Simulation summary

We ran r2SCAN+U on V2WCl7 in Cm, no. 8 and found that its net spin moment is 0.00 μ_B/atom.

We ran r2SCAN on ThPtPb in F-43m, no. 216 and found that its net spin moment is 0.00 μ_B/atom.

We ran r2SCAN on magnesium aluminium hydride (MgAl2H8) in Cmmm, no. 65 and found that its net spin moment is 0.00 μ_B/atom.

When LiMnVF6 in P42nm, no. 102 is calculated with PBE, the net spin moment is 0.33 μ_B/atom.

When Na3Au3Sb2 in R-3m, no. 166 is calculated with r2SCAN, the net spin moment is 0.00 μ_B/atom.

When LiGdSiS4 in I222, no. 23 is calculated with r2SCAN, the net spin moment is 0.00 μ_B/atom.

When NaCrF3 in Cc, no. 9 is calculated with r2SCAN (remark: the magnetic order is undecided), the net spin moment is 0.80 μ_B/atom.

We ran r2SCAN+D4 on LiNbBr6 in R-3 and found that its net spin moment is 0.00 μ_B/atom.

When calcium hexafluoroplumbate(IV) (CaPbF6) in P42/m, no. 84 is calculated with r2SCAN+rVV10, the net spin moment is 0.00 μ_B/atom.

When lithium tetrathiophosphate (Li3PS4) in P-43m, no. 215 is calculated with r2SCAN+rVV10, the net spin moment is 0.00 μ_B/atom.

When KMnPdBr5 in P21/m, no. 11 is calculated with r2SCAN+U+rVV10, the net spin moment is 0.00 μ_B/atom.

We ran r2SCAN on CrAs2O7 in P21 and found that its net spin moment is 0.20 μ_B/atom.

When Y2NCl3 in C2/c, no. 15 is calculated with PBE, the net spin moment is 0.00 μ_B/atom.

When Hf2TiNi9 in R-3m, no. 166 is calculated with r2SCAN, the net spin moment is 0.00 μ_B/atom.

When NiTcF6 in P42nm is calculated with r2SCAN, the net spin moment is 0.12 μ_B/atom.

When La2BiI in R-3m is calculated with r2SCAN, the net spin moment is 0.00 μ_B/atom.

We ran r2SCAN on Hf2FeCo2Si in Cmcm, no. 63 (remark: the magnetic order is undecided) and found that its net spin moment is 0.42 μ_B/atom.

When TlAl2SbO6 in P-3 is calculated with r2SCAN+rVV10, the net spin moment is 0.00 μ_B/atom.

We ran r2SCAN0 on barium chlorofluoride (BaClF) in P63/mmc, no. 194 and found that its net spin moment is 0.00 μ_B/atom.

We ran PBE on YRh3B2 in P6/mmm and found that its net spin moment is 0.00 μ_B/atom.

When TaW2N2 in P63/mmc, no. 194 is calculated with r2SCAN, the net spin moment is 0.00 μ_B/atom.

When EuMg2Pd in Cmcm, no. 63 is calculated with PBE, the net spin moment is 1.78 μ_B/atom.

When Cs2LaInI6 in Fm-3m is calculated with HSEsol, the net spin moment is 0.00 μ_B/atom.

When rubidium niobate (RbNbO3) in P4/mbm, no. 127 is calculated with r2SCAN+rVV10, the net spin moment is 0.00 μ_B/atom.

We ran r2SCAN+rVV10 on Bi2TeI in R-3m, no. 166 and found that its net spin moment is 0.00 μ_B/atom.

When NaY(CO3)2 in P-4m2 is calculated with r2SCAN, the net spin moment is 0.00 μ_B/atom.

We ran r2SCAN+U+rVV10 on tungsten(V) chloride (WCl5) in C2/c, no. 15 and found that its net spin moment is 0.17 μ_B/atom.

We ran r2SCAN+rVV10 on SrRu2O6 in P-31m and found that its net spin moment is 0.00 μ_B/atom.

When BaRhZn2 in R-3m, no. 166 is calculated with r2SCAN, the net spin moment is 0.00 μ_B/atom.

When KPtAs in P63/mcm is calculated with r2SCAN, the net spin moment is 0.00 μ_B/atom.

When indium monoarsenide (InAs) in I-4m2, no. 119 is calculated with PBE, the net spin moment is 0.00 μ_B/atom.

We ran r2SCAN+rVV10 on Mg9Bi8 in R3m, no. 160 and found that its net spin moment is 0.00 μ_B/atom.